{"compound": "Rh(111) (one adatom)", "system": "reaction Rh* + 2 HCl(g) + CO(g) → RhCl2(CO)(g) + H2(g) at the added Rh atom (originally bonded to 3 Rh), surface area of 1.55 nm² per cell", "method": "r²SCAN+rVV10", "remark": "not checked against measurements; r2SCAN+rVV10's magnetism here may be an artefact", "overall reaction energy, normalised to the number of atoms removed [eV]": -0.78}
{"compound": "gaseous OsF3⁺", "system": "cation of: osmium trifluoride", "method": "ωB97M-V//ωB97X-D3(BJ)", "multiplicity of the electronic ground state": 3}